| crystal | symmetry | case | functional | remark | result | lab value |
|---|---|---|---|---|---|---|
| ordered Ge1.5Si1.5N4 | Imm2 | Al_Si center (6-fold site), 1 in 6 | DFT (PBE) | - | calculated widest gap near the Fermi level 1.952 eV; calculated gap between filled and empty levels 0.000 eV | - |
| BrSSb | Pnma | Cl_Br center, 1 in 8 | DFT (LDA) | - | substitution energy -0.06 eV | - |
| BN | P-6m2 | sheet, 3 layers | MS2 | - | ionization potential 5.85 eV | - |
| NiFe intermetallic | - | (101) film, about 10 Å thick | DFT (PBE) | - | magnetic moment 1.64 μB/atom | - |
| Li16N8Nb2O | R-3 | neutral V_Li center (next to 6 Li, 3 N and 1 O), 27-atom cell, from the pure elements | MACE-MPA-0 (machine-learned potential) | - | formation energy 1.55 eV | - |
| Ti4Al2CN | P-3m1 | - | DFT (r2SCAN) | - | density of states within about 0.2 eV of the Fermi level 0.440 states/eV per atom | - |
| ordered Sn0.25Ge0.25Si0.5O2 | P1 | - | RPBE+D3 | - | electron effective mass 0.70 m_e | - |
| MgHg2STe2 | P3m1 | (11-20) surface, 4.5 Å film | hybrid DFT (HSE06) | - | calculated smallest direct gap 2.499 eV | - |
| fluorite-type CoSi2 | - | Al_Co center, 1 in 8 | DFT (PBEsol) | - | density of states within about 0.4 eV of the Fermi level 0.261 states/eV per atom | - |
| indium gallium aluminum antimonide InGaAlSb3 | Imm2 | (100) slab, 4.4 Å film | DFT (PBEsol) | - | electron affinity 3.95 eV | - |
| akimotoite (MgSiO3) | R-3 | (0001) surface, 9.1 Å film | HSE06@PBE | - | ionization potential 6.29 eV | - |
| magnesium sulfide MgS2 | R-3m | (11-20) slab, 7.9 Å film | rVV10 | - | electron affinity 4.15 eV | - |
| IrCuAl2 intermetallic | P63mc | Co_Ir center, 1 in 8 | DFT (PBE) | - | density of states within about 0.4 eV of the Fermi level 0.427 states/eV per atom | - |
| MgCd4Se2Te3 | I-4m2 | (100) surface, 6.7 Å film | DFT (r2SCAN) | doubtful: it includes the strain energy of another functional's geometry | surface energy 0.35 J/m2 | - |
| zinc indium aluminum oxide Zn3InAlO6 | R3m | Ga_Zn center (site 1 of 3), 1 in 12 | DFT (PBE) | doubtful: it includes the strain energy of another functional's geometry | substitution energy -0.25 eV | - |
| AlCSiTa | R3m | neutral V_Si center, 28-atom cell, from the pure elements | DFT (r2SCAN) | - | formation energy 1.48 eV | - |
| rubidium sulfide Rb2S3 | Cmc21 | - | PET-OMAD-S (machine-learned potential) | - | formation energy -0.83 eV/atom | - |
| ordered Hf0.25Zr0.25Ti0.5N | Pmmm | neutral Hf_Zr center, 32-atom cell | DFT (PBEsol) | - | density of states within about 0.4 eV of the Fermi level 0.392 states/eV per atom | - |
| ordered W0.75Mo0.25S2 | Pmm2 | Sb_S center (site 1 of 4), 1 in 16 | PBE+D3(BJ) | doubtful: the moment doesn't fit the electron count, so bands are partly filled on this k-mesh | net spin moment of the cell 0.871 μB; largest spin moment on one atom 0.103 μB | - |
| barium lanthanum niobium oxide Ba2LaNbO6 | C2/m | (010) slab, 12.1 Å film | PET-OMAD-S (machine-learned potential) | - | surface energy 0.86 J/m2 | - |
| MoFePt2Sn2 | R3m | - | DFT (PBE) | doubtful | density of states within about 0.4 eV of the Fermi level 0.909 states/eV per atom; spin polarisation near the Fermi level -24.35 % | - |
| InSb-I(110) surface | - | 9.2 Å film | vdW-DF-C09 | - | calculated band gap 0.73 eV | bulk InSb (zincblende, F-43m): band gap 0.17 eV (300 K) |
| InAlN2 | Pmn21 | (100) surface, 9.9 Å film | DFT (PBEsol) | - | mean distance to the nearest neighbour 1.918 Å; distance between the film's outermost nuclei 8.646 Å; shortest distance between two atoms 1.789 Å | - |
| BrKO3 | R3m | Ba_K center, 25% Ba | DFT (r2SCAN) | - | mean distance from the doped site to its 9 nearest neighbours 2.938 Å; change in volume per atom -3.987 % | - |